- KTiSe2 (R3m): PBEsol a 3.740 angstrom, lattice parameter c 22.90 angstrom, crystallographic density Dx 4.399 g cm⁻³, average nearest-neighbour interatomic distance 2.747 angstrom
- Ge2 Pd1 Pt1 (Pmn2_1, No. 31): PBE a 3.693 angstrom, b lattice parameter 5.816 angstrom, lattice parameter c 6.235 angstrom, crystallographic density Dx 11.08 g cm⁻³, average nearest-neighbour interatomic distance 2.513 angstrom, shortest bond length from Pd to its first coordination sphere 2.507 angstrom